Simulation summary

the reaction Sc(Me-amd)3(g) + SiH4(g) → ScSi(s) + 3 C2H2(g) + 6 HCN(g) + 19/2 H2(g) (Me-amd: N,N'-dimethylacetamidinate) was studied in rev-vdW-DF2 (remark: this method missed its lab check, putting depositions too far uphill), where its reaction energy (electronic) equals 20.89 eV, its ΔG_rxn (200 °C, each gas at 1 bar) equals 7.56 eV, its ΔG_rxn (300 °C, each gas at 1 bar) equals 5.27 eV and its ΔG_rxn (400 °C, each gas at 1 bar) equals 2.97 eV. Ni(CO)₄(g) + 4 N₂O(g) → Ni(s) + 4 CO₂(g) + 4 N₂(g) was studied in RPBE//rev-vdW-DF2 (remark: this method missed its lab check, putting depositions too far uphill), where its reaction energy (electronic) equals -11.17 eV, its ΔG_rxn (200 °C, each gas at 1 bar) equals -12.98 eV, its ΔG_rxn (300 °C, each gas at 1 bar) equals -13.33 eV and its ΔG_rxn (400 °C, each gas at 1 bar) equals -13.69 eV. Within RPBE//rev-vdW-DF2, the reaction ZrI4(g) + 7/4 [AlI3]2(g) + 13/2 H2(g) → ZrAl3(s) + 1/2 AlI3(g) + 13 HI(g) (remark: this method missed its lab check, putting depositions too far uphill) is found to have a reaction energy (electronic) of 12.29 eV, a ΔG_rxn (200 °C, each gas at 1 bar) of 8.87 eV, a ΔG_rxn (300 °C, each gas at 1 bar) of 8.24 eV and a ΔG_rxn (400 °C, each gas at 1 bar) of 7.63 eV. the reaction 1/2 [CoCl2]2(g) + 3 SiH3CH3(g) → CoSi2(s) + SiCl2(g) + 9/2 H2(g) + 3 CH3(g) was studied in optB88-vdW//rev-vdW-DF2 (remark: this method missed its lab check, putting depositions too far uphill), where its reaction energy (electronic) equals 4.25 eV, its ΔG_rxn (200 °C, each gas at 1 bar) equals 0.92 eV, its ΔG_rxn (300 °C, each gas at 1 bar) equals 0.34 eV and its ΔG_rxn (400 °C, each gas at 1 bar) equals -0.25 eV. Within optB88-vdW//rev-vdW-DF2, the reaction Ti(CH3)Cl3(g) + 33/8 SiH2I2(g) → TiSi2(s) + 1/4 SiI3CH3(g) + 15/8 SiI4(g) + 9/4 H2(g) + 3/4 CH4(g) + 3 HCl(g) (remark: this method missed its lab check, putting depositions too far uphill) is found to have a reaction energy (electronic) of 1.48 eV, a ΔG_rxn (200 °C, each gas at 1 bar) of 0.32 eV, a ΔG_rxn (300 °C, each gas at 1 bar) of 0.08 eV and a ΔG_rxn (400 °C, each gas at 1 bar) of -0.16 eV. WF₆(g) + 3/2 CH₃OH(g) → W(s) + 3/2 CO(g) + 6 HF(g) was studied in r2SCAN+rVV10//rev-vdW-DF2 (remark: this method missed its lab check, putting depositions too far uphill), where its reaction energy (electronic) equals 5.62 eV, its ΔG_rxn (200 °C, each gas at 1 bar) equals 1.97 eV, its ΔG_rxn (300 °C, each gas at 1 bar) equals 1.28 eV and its ΔG_rxn (400 °C, each gas at 1 bar) equals 0.58 eV. Within rev-vdW-DF2, the reaction Cu(hfac)(cod)(g) + SiH4(g) → Cu(s) + SiH3OC(CF3)(CHC(CF3)(O))(g) + cod(g) + 1/2 H2(g) (cod: 1,5-cyclooctadiene, hfac: hexafluoroacetylacetonate) (remark: this method missed its lab check, putting depositions too far uphill) is found to have a reaction energy (electronic) of -0.24 eV, a ΔG_rxn (200 °C, each gas at 1 bar) of -0.73 eV, a ΔG_rxn (300 °C, each gas at 1 bar) of -0.84 eV and a ΔG_rxn (400 °C, each gas at 1 bar) of -0.94 eV. Within rev-vdW-DF2, the reaction Co(acac)2(g) + 1.269 Al(CH3)3(g) → Co(s) + 1.269 Al(acac)(CH3)2(g) + 0.6538 CHCCHCO(g) + 0.4038 CO2(g) + 1.904 CH4(g) (acac: acetylacetonate) (remark: this method missed its lab check, putting depositions too far uphill) is found to have a reaction energy (electronic) of -1.59 eV, a ΔG_rxn (200 °C, each gas at 1 bar) of -3.01 eV, a ΔG_rxn (300 °C, each gas at 1 bar) of -3.28 eV and a ΔG_rxn (400 °C, each gas at 1 bar) of -3.55 eV. the reaction 2 Ni(CH2CHCH2)Cp(g) + 2 SiH3Cl(g) → Ni2Si(s) + 2 CpH(g) + 2 CH3CHCH2(g) + SiCl2(g) + H2(g) was studied in optB88-vdW//rev-vdW-DF2 (remark: this method missed its lab check, putting depositions too far uphill), where its reaction energy (electronic) equals -2.32 eV, its ΔG_rxn (200 °C, each gas at 1 bar) equals -3.63 eV, its ΔG_rxn (300 °C, each gas at 1 bar) equals -3.94 eV and its ΔG_rxn (400 °C, each gas at 1 bar) equals -4.24 eV. Within rev-vdW-DF2, the reaction 5 TiCl4(g) + 3 SiCl4(g) + 16 H2(g) → Ti5Si3(s) + 32 HCl(g) (remark: this method missed its lab check, putting depositions too far uphill) is found to have a reaction energy (electronic) of 26.65 eV, a ΔG_rxn (200 °C, each gas at 1 bar) of 20.83 eV, a ΔG_rxn (300 °C, each gas at 1 bar) of 19.60 eV and a ΔG_rxn (400 °C, each gas at 1 bar) of 18.38 eV. the reaction Pt(acac)2(g) + 2 BH3(g) → Pt(s) + 2 BH2OC(CH3)(CHC(CH3)(O))(g) + H2(g) (acac: acetylacetonate) was studied in optB88-vdW//rev-vdW-DF2 (remark: this method missed its lab check, putting depositions too far uphill), where its reaction energy (electronic) equals -4.96 eV, its ΔG_rxn (200 °C, each gas at 1 bar) equals -4.81 eV, its ΔG_rxn (300 °C, each gas at 1 bar) equals -4.79 eV and its ΔG_rxn (400 °C, each gas at 1 bar) equals -4.77 eV. Within r2SCAN+rVV10//rev-vdW-DF2, the reaction Rh(hfac)(CO)2(g) + NH3(g) → Rh(s) + 2 CF3CHO(g) + HCN(g) + 2 CO(g) + 1/2 H2(g) (hfac: hexafluoroacetylacetonate) (remark: this method missed its lab check, putting depositions too far uphill) is found to have a reaction energy (electronic) of 4.66 eV, a ΔG_rxn (200 °C, each gas at 1 bar) of 1.50 eV, a ΔG_rxn (300 °C, each gas at 1 bar) of 0.92 eV and a ΔG_rxn (400 °C, each gas at 1 bar) of 0.35 eV. Within optB88-vdW//rev-vdW-DF2, the reaction Ni(PF3)4(g) + SiH3Cl(g) → NiSi(s) + 4 PF3(g) + H2(g) + HCl(g) (remark: this method missed its lab check, putting depositions too far uphill) is found to have a reaction energy (electronic) of 1.65 eV, a ΔG_rxn (200 °C, each gas at 1 bar) of -1.44 eV, a ΔG_rxn (300 °C, each gas at 1 bar) of -2.02 eV and a ΔG_rxn (400 °C, each gas at 1 bar) of -2.59 eV. the reaction Ta(CH3)3Cl2(g) + H2(g) + NH3(g) → TaN(s) + 3 CH4(g) + 2 HCl(g) was studied in rev-vdW-DF2 (remark: this method missed its lab check, putting depositions too far uphill), where its reaction energy (electronic) equals -2.67 eV, its ΔG_rxn (200 °C, each gas at 1 bar) equals -3.57 eV, its ΔG_rxn (300 °C, each gas at 1 bar) equals -3.74 eV and its ΔG_rxn (400 °C, each gas at 1 bar) equals -3.91 eV. the reaction Mo5Si3(s) + MoCl4(g) → 2 Mo3Si(s) + SiCl4(g) was studied in optB88-vdW//rev-vdW-DF2 (remark: this method missed its lab check, putting depositions too far uphill), where its reaction energy (electronic) equals -1.85 eV, its ΔG_rxn (200 °C, each gas at 1 bar) equals -1.61 eV, its ΔG_rxn (300 °C, each gas at 1 bar) equals -1.56 eV and its ΔG_rxn (400 °C, each gas at 1 bar) equals -1.51 eV. Within r2SCAN+rVV10//rev-vdW-DF2, the reaction Ni(CH2CHCH2)Cp(g) + 2 SiH3CH3(g) → NiSi2(s) + CpH(g) + 3/2 C2H2(g) + 7/2 H2(g) + 2 CH3(g) (remark: this method missed its lab check, putting depositions too far uphill) is found to have a reaction energy (electronic) of 5.96 eV, a ΔG_rxn (200 °C, each gas at 1 bar) of 2.28 eV, a ΔG_rxn (300 °C, each gas at 1 bar) of 1.63 eV and a ΔG_rxn (400 °C, each gas at 1 bar) of 0.97 eV. Within optB88-vdW//rev-vdW-DF2, the reaction MoCl5(g) + 13/6 SiH3CH3(g) → MoSi2(s) + 1/6 SiCl3CH3(g) + 2 CH4(g) + 9/2 HCl(g) (remark: this method missed its lab check, putting depositions too far uphill) is found to have a reaction energy (electronic) of -1.29 eV, a ΔG_rxn (200 °C, each gas at 1 bar) of -3.06 eV, a ΔG_rxn (300 °C, each gas at 1 bar) of -3.43 eV and a ΔG_rxn (400 °C, each gas at 1 bar) of -3.80 eV. the reaction 19 W(s) + W((CH3)3CN)2(N(CH3)2)2(g) → 4 W2N(s) + 12 WC(s) + 15 H2(g) was studied in RPBE//rev-vdW-DF2 (remark: this method missed its lab check, putting depositions too far uphill), where its reaction energy (electronic) equals 2.72 eV, its ΔG_rxn (200 °C, each gas at 1 bar) equals -7.97 eV, its ΔG_rxn (300 °C, each gas at 1 bar) equals -9.46 eV and its ΔG_rxn (400 °C, each gas at 1 bar) equals -10.97 eV. Within RPBE//rev-vdW-DF2, the reaction Ti(CH3CH(CH3)O)4(g) + 1/2 [AlI3]2(g) + 3/2 H2(g) → TiAl(s) + 2 CH3CH(CH3)OH(g) + 2 CH3C(CH3)O(g) + 3 HI(g) (remark: this method missed its lab check, putting depositions too far uphill) is found to have a reaction energy (electronic) of 6.97 eV, a ΔG_rxn (200 °C, each gas at 1 bar) of 3.58 eV, a ΔG_rxn (300 °C, each gas at 1 bar) of 2.94 eV and a ΔG_rxn (400 °C, each gas at 1 bar) of 2.31 eV. the reaction Zr(CH3O)(MeCp)2(CH3)(g) + 2 SiH4(g) → ZrSi2(s) + 2 cyclo[C(CH2)CHCHCHCH](g) + 1/2 C2H2(g) + CO(g) + 15/2 H2(g) was studied in rev-vdW-DF2 (remark: this method missed its lab check, putting depositions too far uphill), where its reaction energy (electronic) equals 7.06 eV, its ΔG_rxn (200 °C, each gas at 1 bar) equals 1.20 eV, its ΔG_rxn (300 °C, each gas at 1 bar) equals 0.19 eV and its ΔG_rxn (400 °C, each gas at 1 bar) equals -0.83 eV. the reaction Ru(Me-amd)2(CO)2(g) + 17/2 O2(g) → Ru(s) + 6 CO2(g) + 4 HCN(g) + 7 H2O(g) (Me-amd: N,N'-dimethylacetamidinate) was studied in RPBE//rev-vdW-DF2 (remark: this method missed its lab check, putting depositions too far uphill), where its reaction energy (electronic) equals -30.46 eV, its ΔG_rxn (200 °C, each gas at 1 bar) equals -35.73 eV, its ΔG_rxn (300 °C, each gas at 1 bar) equals -36.77 eV and its ΔG_rxn (400 °C, each gas at 1 bar) equals -37.80 eV. Within optB88-vdW//rev-vdW-DF2, the reaction Ti(CH3)2Cp2(g) + SiH4(g) → TiSi(s) + 16/7 CpH(g) + 2 H2(g) + 4/7 CH4(g) (remark: this method missed its lab check, putting depositions too far uphill) is found to have a reaction energy (electronic) of 0.79 eV, a ΔG_rxn (200 °C, each gas at 1 bar) of -1.14 eV, a ΔG_rxn (300 °C, each gas at 1 bar) of -1.51 eV and a ΔG_rxn (400 °C, each gas at 1 bar) of -1.87 eV. Within optB88-vdW//rev-vdW-DF2, the reaction 3 HfCl4(g) + 9/2 (CH3)2NNH2(g) → Hf3N4(s) + 9/2 CH3NCH2(g) + 12 HCl(g) + 1/2 NH3(g) (remark: this method missed its lab check, putting depositions too far uphill) is found to have a reaction energy (electronic) of 6.88 eV, a ΔG_rxn (200 °C, each gas at 1 bar) of -0.73 eV, a ΔG_rxn (300 °C, each gas at 1 bar) of -1.98 eV and a ΔG_rxn (400 °C, each gas at 1 bar) of -3.25 eV. Within optB88-vdW//rev-vdW-DF2, the deposition reaction Co₂(CO)₈ + SiH₂Cl₂ → Co₂Si + 8 CO + 2 HCl (solid Co₂Si, all other species gaseous) (remark: this method missed its lab check, putting depositions too far uphill) is found to have a reaction energy (electronic) of 6.60 eV, a ΔG_rxn (200 °C, each gas at 1 bar) of 0.73 eV, a ΔG_rxn (300 °C, each gas at 1 bar) of -0.39 eV and a ΔG_rxn (400 °C, each gas at 1 bar) of -1.50 eV.